{"compound": "WZ aluminium arsenide", "system": "at 300 kelvin", "method": "r2SCAN", "ω at 50% κph accumulation (100 nm grains) [cm^-1]": 104, "ω at 90% κph accumulation (100 nm grains) [cm^-1]": 168}